Calculated properties

With r²SCAN + SOC, we obtain for orthorhombic Sn₂Ca₅P₆ (space group Pbam) a SOC-induced valence-band spin splitting of 0.00 meV, a linear-in-k valence-band spin-splitting parameter of 0.00 eV Å, a spin-splitting energy ΔE (CB) of 0.00 meV and a CB spin-splitting coefficient α of 0.00 eV Å.